formula; case; functional; remark; result
a-Al2O3 (7.2 F/nm²); "Cl atom (bonded to Al; one of 2 alike) of intact adsorbed AlCl3, θ = 0.90 nm⁻²"; r2SCAN on r2SCAN+rVV10 geometries; "one small patch, and a learned potential made the glass; the surface is metastable, as it has a lower form; a bond of the surface opens"; "Bader effective charge of chlorine in the ground state -0.78 e; final-state partial charge on Cl from Bader analysis, including the charge of the core hole 0.06 e; number of electrons gained by the adsorbate on core-hole formation from Bader analysis, which overestimates the charge transfer 0.07; peak-to-peak variation of the initial-state chlorine 2p3/2 shift among like atoms 0.13 eV"
α-cristobalite SiO2(101) with 4.9 single silanols per nm²; Cl atom (bonded to B) of intact adsorbed BCl3, coverage 0.61 per nm²; r2SCAN on r2SCAN+rVV10 geometries; -; "Bader effective charge of chlorine in the ground state -0.71 e; final-state partial charge on Cl from Bader analysis, including the charge of the core hole 0.06 e; number of electrons gained by the adsorbate on core-hole formation from Bader analysis, which overestimates the charge transfer 0.09"
bare Si(100) p(2×2) surface with tilted dimers; "Cl atom (in Cl2HSi; bonded to Si; one of 2 alike) of reacted SiHCl3 (split into Cl2HSi (on Si) and Cl (on Si)), θ = 0.85 nm⁻²"; r2SCAN on r2SCAN+rVV10 geometries; other products may be lower; "Bader effective charge of chlorine in the ground state -0.75 e; final-state partial charge on Cl from Bader analysis, including the charge of the core hole 0.00 e; number of electrons gained by the adsorbate on core-hole formation from Bader analysis, which overestimates the charge transfer 0.39"
clean Ru(0001); Cl atom (bonded to 3 Ru of the surface) of the adsorbed product of the step MoOCl4 → MoOCl3* + Cl*, θ = 0.99 nm⁻²; r2SCAN on r2SCAN+rVV10 geometries; the product may have lower forms; "Bader effective charge of chlorine in the ground state -0.45 e; final-state partial charge on Cl from Bader analysis, including the charge of the core hole -0.01 e; number of electrons gained by the adsorbate on core-hole formation from Bader analysis, which overestimates the charge transfer 0.65"